Simulation summary

Compound & Case & Functional & Remark & Result \\
\hline
isolated slab with 6 metal-atom layers built from bulk P42/nmc HfO$_{2}$ in the (110) orientation & hkl for a 3.6 × 3.6 × 5.2 Å cell, 2 O_ads (peroxo) per 26 Å² cell per side & HSE06 on r²SCAN+rVV10 geometries & this method missed its lab check; the k-mesh can miss a band edge & ionisation energy (from the bulk band edge, mean of both faces) 9.23 eV \\
isolated slab with 6 metal-atom layers built from bulk P42/nmc Hf$_{0.5}$Zr$_{0.5}$O$_{2}$ in the (110) orientation & bare slab biaxially strained by -1.5%, Hf and Zr on alternating cation planes, indices based on a 3.6 × 3.6 × 5.2 Å unit cell & one-shot HSE06 on r²SCAN+rVV10 orbitals and geometries & not checked against measurements; it may have no barrier to the lower form; only metastable; the k-mesh can miss a band edge & ionisation energy (mean of both faces) 8.41 eV; electron affinity (mean of both faces) 3.24 eV; calculated band gap (counting any surface states) 5.18 eV \\